Calculated properties

1. BaRhPdSb2 in P4/nmm: r2SCAN Sb 5s electron count per atom (filled states) 1.7, occupied Sb 5s band centre relative to EF -9.76 eV, Sb 5p electron count per atom (filled states) 3.6, occupied Sb 5p band centre relative to EF -3.40 eV
2. K3HSe in Pm-3m, #221: r²SCAN+rVV10 average volume per atom 26.5 A^3/atom
3. Y2MgNi4Ga3 in P-4m2, #115: r2SCAN C11 130 GPa, C12 81.1 GPa, C13 103 GPa, C33 136 GPa, C44 43.5 GPa, C66 49.5 GPa
4. Ba2Au2Sb in C2/m: r²SCAN+rVV10 mean Ba Bader volume 28.7 Å^3, mean Au Bader volume 34.1 Å^3, mean Sb Bader volume 36.0 Å^3